Be2HF3 (C2) was studied in r²SCAN, where its volume equals 12 Å³/atom.
Cu2HgGeS3Te (Cm) was studied in PET-OMat-S (machine-learned potential), where its volume equals 22 Å³/atom.
CaRhGe3 (I4mm) was studied in LDA, where its volume equals 19 Å³/atom.
Within r²SCAN, GaLiH (R-3m) (remark: doubtful) is found to have a volume of 14 Å³/atom.